When MoO2I2 adsorbed on Si-terminated hexagonal MoSi2(10-11) is calculated with RPBE//rev-vdW-DF2 (remark: the same calculation in rev-vdW-DF2 missed its lab check), the adsorption energy E_ads (negative = bound) is -1.69 eV and the formation energy w.r.t. Mo(s) + HI(g) + H2O(g) + H2(g) is -2.52 eV.
When Al(C2H5)3 on Al/Ni-terminated NiAl(110) with 3.2 preadsorbed C2H5 per nm² (0.94 nm² cell) is calculated with r2SCAN+rVV10//rev-vdW-DF2 (remark: the same calculation in rev-vdW-DF2 missed its lab check on clean surfaces), the adsorption energy E_ads (negative = bound) is -1.37 eV and the ΔE_ads relative to the clean surface (positive = weaker adsorption) is 0.00 eV.
We ran RPA+rSE@PBEsol//r2SCAN+rVV10 on CO adsorbed on fluorinated monoclinic HfO2(-111), with 18.3 F per nm² (coverage 0.76 per nm², intact) (remark: not checked against measurements; the surface is metastable, as it has a lower form) and found that its adsorption energy (negative if bound) is -0.38 eV.
We ran rev-vdW-DF2//r2SCAN+rVV10 on acetylacetone (enol) adsorbed on amorphous Al2O3 with 7.2 OH per nm² (coverage 0.90 per nm², intact) (remark: not checked against measurements; one small patch, and a learned potential made the glass; the surface is metastable, as it has a lower form) and found that its adsorption energy (negative if bound) is -1.27 eV.
We ran rev-vdW-DF2 on HfI4 adsorbed on Ru(0001)-(2×2)-O with 0.25 ML O in hcp hollows (coverage 0.99 per nm², intact) (remark: not checked against measurements; partly dissociated, with a bond stretched by over 18%; a bond of the surface opens) and found that its adsorption energy (negative if bound) is -4.20 eV.
When SiMe3(NMe2) adsorbed on bare Ge(100), with buckled dimers (p(2×2)) (coverage 0.78 per nm², intact) is calculated with RPA@PBEsol//r2SCAN+rVV10 (remark: not checked against measurements), the adsorption energy (negative if bound) is -1.26 eV.
We ran r2SCAN+rVV10//rev-vdW-DF2 on SiF3N(CH3)2 on the Si-terminated (021) facet of TiSi2 in the C49 structure (axis convention a < c < b) (remark: the same calculation in rev-vdW-DF2 missed its lab check) and found that its adsorption energy E_ads (negative = bound) is -0.56 eV and its E_form relative to CH4, NH3, SiH4, HF and H2 gases is -3.21 eV.
We ran RPA@PBEsol//r2SCAN+rVV10 on RuCp2 adsorbed on β-Si3N4(0001) with 6.0 NH2 and 6.0 NH per nm² (coverage 0.67 per nm², intact) (remark: not checked against measurements) and found that its adsorption energy (negative if bound) is -0.39 eV.
When HCHO adsorbed on Al-terminated θ-CuAl2(001) is calculated with RPBE//rev-vdW-DF2 (remark: the same calculation in rev-vdW-DF2 missed its lab check), the adsorption energy E_ads (negative = bound) is -1.89 eV and the formation energy E_f with respect to gaseous CH4, H2O and H2 is 0.48 eV.
We ran HSE06-D3//r2SCAN+rVV10 on NO adsorbed on the α-quartz SiO2 (0001) surface (9.7 geminal silanols nm⁻²) (coverage 0.70 per nm², intact) (remark: the same calculation in r2SCAN+rVV10 missed its lab check) and found that its adsorption energy (negative if bound) is -0.14 eV.
When Zr(NMe2)4 adsorbed on Si0.5Ge0.5(100)-(2×1), with one H on each dimer atom (coverage 0.82 per nm², intact) is calculated with rev-vdW-DF2//r2SCAN+rVV10 (remark: not checked against measurements; one random arrangement of the alloy), the adsorption energy (negative if bound) is -0.62 eV.
We ran r2SCAN+rVV10 on ZnMe2 adsorbed on bare NiSi(010), in the setting Pnma, whose b is the shortest axis (coverage 0.89 per nm², intact) (remark: not checked against measurements; the thin slab distorts; the surface is metastable, as it has a lower form; at best metastable, as a reacted form is lower in r2SCAN+rVV10) and found that its adsorption energy (negative if bound) is -1.04 eV.
We ran RPBE-D3//r2SCAN+rVV10 on trisilylamine adsorbed on 4H-SiC(0001), with one OH on each top Si atom (coverage 1.02 per nm², intact) (remark: not checked against measurements; an idealized termination) and found that its adsorption energy (negative if bound) is -0.46 eV.
When CF2O adsorbed on the Cu(111) surface is calculated with optB88-vdW//rev-vdW-DF2 (remark: the same calculation in rev-vdW-DF2 missed its lab check), the adsorption energy E_ads (negative = bound) is -0.23 eV and the formation energy referenced to gas-phase H2O, CH4, HF and H2 is 2.45 eV.
We ran optB88-vdW//rev-vdW-DF2 on BH3 on (CH3)3CN-precovered Mo(110) (1.7 (CH3)3CN/nm²) (1.75 nm² cell) (remark: the same calculation in rev-vdW-DF2 missed its lab check on clean surfaces) and found that its adsorption energy E_ads (negative = bound) is -2.86 eV.
When CO2 adsorbed on Ir(111) precovered with 3.9 CH per nm² (1.03 nm² cell) is calculated with optB88-vdW//rev-vdW-DF2 (remark: the same calculation in rev-vdW-DF2 missed its lab check on clean surfaces), the adsorption energy E_ads (negative = bound) is -0.29 eV and the ΔE_ads relative to the clean surface (positive = weaker adsorption) is -0.06 eV.
We ran rev-vdW-DF2 on CHF3 adsorbed on the bare (111) facet of Rh (coverage 1.01 per nm², intact) (remark: the same calculation in r2SCAN+rVV10 missed its lab check) and found that its adsorption energy (negative if bound) is -0.18 eV.
When H2S adsorbed on bare θ-TaN(0001), ending in Ta (coverage 1.12 per nm², intact) is calculated with RPA@PBEsol//r2SCAN+rVV10 (remark: not checked against measurements; the surface is metastable, as it has a lower form; at best metastable, as a reacted form is lower in r2SCAN+rVV10), the adsorption energy (negative if bound) is -1.40 eV.
When H2O2 on the rutile TiO2 (110) surface, bare (coverage 0.87 per nm², intact) is calculated with HSE06-D3//r2SCAN+rVV10 (remark: depends on the slab's thickness), the adsorption energy (negative if bound) is -1.11 eV.
When SiMe3(OEt) adsorbed on diamond(100)-(2×1), with one H on each dimer atom (coverage 0.99 per nm², intact) is calculated with ωB97M-V//r2SCAN+rVV10 (remark: not checked against measurements), the adsorption energy (negative if bound) is -0.61 eV.
We ran RPBE-D3//r2SCAN+rVV10 on aniline adsorbed on Si(111), with one H on each top Si atom (coverage 0.87 per nm², intact) (remark: not checked against measurements) and found that its adsorption energy (negative if bound) is -0.41 eV.
We ran rev-vdW-DF2 on BCl3 adsorbed on TiN(111) with a full monolayer of O at the next N lattice sites and 1/3 ML H bonded to the O (coverage 1.08 per nm², intact) (remark: not checked against measurements; an idealized termination) and found that its adsorption energy (negative if bound) is -1.22 eV.
When XeF2 on a single free h-BN sheet (coverage 0.74 per nm², intact) is calculated with RPBE-D3//r2SCAN+rVV10 (remark: not checked against measurements; at best metastable, as a reacted form is lower in r2SCAN+rVV10), the adsorption energy (negative if bound) is -0.22 eV.
We ran r2SCAN+rVV10 on WF6 on the rutile SnO2 (110) surface, bare (coverage 0.78 per nm², intact) (remark: not checked against measurements; partly dissociated, with a bond stretched by over 18%; depends on the slab's thickness) and found that its adsorption energy (negative if bound) is -1.67 eV.
When SiF2I2(ads) on CoSi2(111) with Si termination is calculated with RPBE//rev-vdW-DF2 (remark: the same calculation in rev-vdW-DF2 missed its lab check), the adsorption energy E_ads (negative = bound) is 0.23 eV and the formation energy referenced to gas-phase HF, SiH4, HI and H2 is -3.13 eV.
We ran ωB97M-V//r2SCAN+rVV10 on octafluorocyclobutane adsorbed on a free monolayer of MoS2 (coverage 0.72 per nm², intact) (remark: not checked against measurements) and found that its adsorption energy (negative if bound) is -0.38 eV.
When SiF4 adsorbed on the W(110) surface is calculated with optB88-vdW//rev-vdW-DF2 (remark: the same calculation in rev-vdW-DF2 missed its lab check), the adsorption energy E_ads (negative = bound) is -0.30 eV and the formation energy E_f with respect to gaseous HF, SiH4 and H2 is -5.65 eV.
We ran HSE06-D3//r2SCAN+rVV10 on aniline adsorbed on bare hexagonal La2O3(0001) (coverage 0.83 per nm², intact) and found that its adsorption energy (negative if bound) is -1.30 eV.
When AlCl3 on the rutile GeO2 (110) surface, bare (coverage 0.93 per nm², intact) is calculated with HSE06-D3//r2SCAN+rVV10 (remark: not checked against measurements; depends on the slab's thickness; counts from the monomer, though the vapour can be largely dimers), the adsorption energy (negative if bound) is -2.82 eV.
When SiH3Cl adsorbed on Si-terminated Mo5Si3(110) is calculated with rev-vdW-DF2 (remark: this method missed its lab check), the adsorption energy E_ads (negative = bound) is -1.30 eV and the formation energy E_f with respect to gaseous SiH4, HCl and H2 is -2.06 eV.
When SiMe4 adsorbed on bare amorphous InGaZnO4 (coverage 0.86 per nm², intact) is calculated with ωB97M-V//r2SCAN+rVV10 (remark: not checked against measurements; one small patch, and a learned potential made the glass), the adsorption energy (negative if bound) is -0.82 eV.
When adsorbed HCN on the Si-terminated (011) surface of MnP-type RhSi (axis convention b < a < c) is calculated with r2SCAN+rVV10//rev-vdW-DF2 (remark: the same calculation in rev-vdW-DF2 missed its lab check), the adsorption energy E_ads (negative = bound) is -1.18 eV and the formation energy E_f with respect to gaseous CH4, NH3 and H2 is 2.41 eV.